Q: What does r2SCANh give for LiGdMg₂Mo₆O₁₆ (P3m1)?
A: The ΔHf is -2.43 eV per atom.

Q: What does r2SCAN+rVV10 give for Ba₁₁Sb₄Te₅ (Cc)?
A: The ΔHf is -1.66 eV per atom.

Task: estimate the r²SCAN result for a (111) slab of MgNiPdIn (F-43m) (no spin).
Answer: surface energy γ 1.35 J m⁻²

Q: What does r²SCAN give for the (0001) surface of AgHfTi2Se6 (P-31m)?
A: The E_vac − EF is 4.11 eV.

Q: What does r²SCAN give for Pt₃Ru₂IrO₁₂ (Cmmm)?
A: The atomic volume is 10.7 A^3/atom.

Q: What does r²SCAN give for pyrochlore Tb₂Ge₂O₇?
A: The modulus of rigidity is 124 GPa and the E is 312 GPa.

Q: What does r²SCAN give for Cu2VI5 (Pm) (remark: the magnetic order is undecided)?
A: The net magnetization is 0.31 μB/atom.

Task: estimate the r²SCAN result for Na₂ZnCoO₄ (P2/c).
Answer: ΔHf -1.52 eV per atom

Q: What does r²SCAN give for Zn₂InTaO₆ (R3)?
A: The net magnetization is 0.00 μB/atom.

Task: estimate the r²SCAN result for Th₃Bi (P4/nmm) (no spin).
Answer: density 11.28 g/cc, cohesive energy per atom 5.27 eV per atom and Fermi-level density of states 0.973 per eV per atom

Q: What does r2SCAN+rVV10 give for the (211) surface of Tc3As7 (Im-3m)?
A: The surface energy γ is 1.04 J m⁻².

Task: estimate the r²SCAN result for NbO₂Br (P4/n).
Answer: density 3.97 g/cc, formation energy ΔEcp relative to the most competing phases 29 meV atom⁻¹ and cohesive energy per atom 5.68 eV per atom

Task: estimate the r2SCAN+rVV10 result for BiMg7AlTe7 (R3m).
Answer: net magnetization 0.00 μB/atom

Q: What does r2SCAN+rVV10 give for a (10-12) slab of K₂TaNbTe₄ (P-6m2) (remark: may be polar)?
A: The surface energy γ is 0.47 J m⁻².

Task: estimate the r2SCAN+rVV10 result for RbNaIn2F6 (Pc).
Answer: self-trapping energy for holes 1.55 eV and self-trapped hole level depth 3.23 eV

Task: estimate the r²SCAN result for a (321) slab of PtCd₄ (Im-3m).
Answer: surface energy γ 0.98 J m⁻²

Task: estimate the an estimate of Ce³⁺'s light (r2SCAN+U ΔSCF and a learned potential's force constants) result for GdInBr₆ (C2).
Answer: estimated Stokes shift for trivalent cerium 0.45 eV and predicted full width at half maximum of each of the two Ce³⁺ emission sub-bands at 300 K 258 meV

Q: What does r²SCAN give for Hf₃TaPd₅ (P4/nmm)?
A: The atomic volume is 17.3 A^3/atom.

Task: estimate the r²SCAN result for LiY₉W₄O₂₄ (P-1).
Answer: ΔHf -3.26 eV per atom

Task: estimate the r²SCAN result for a (010) slab of TaReO₆ (P2₁) (remark: may be polar).
Answer: surface energy γ 0.69 J m⁻²

Task: estimate the HSE06 result for Na2GaAlS4 (I-42m).
Answer: computed min. direct gap 4.24 eV and computed E_gap with SO coupling 4.05 eV

Task: estimate the RPA, on RPBE's structures result for a (0001) slab of Ga₂Ti₄N₃ (R-3m) (sites: 2).
Answer: ΔE_ads of CO at the RPA level 0.00 eV

Task: estimate the BEEF-vdW against the same structure relaxed again result for Sr₂Pt (Pnma) (compare: structure).
Answer: energy above the lower-energy structure in the trial report (BEEF-vdW) 15 meV atom⁻¹

Task: estimate the HSE06 result for GaSi₂O₄(AsO₄) (P3₂).
Answer: computed min. direct gap 5.61 eV and computed E_gap with SO coupling 5.52 eV